DFT results

[MACE-MPA-0 (machine-learned potential)] NiPt3Si4Ge4 (P4/mmm): mixing energy relative to NiSiGe and PtSiGe in the P4/mmm structure = 5.591 meV per atom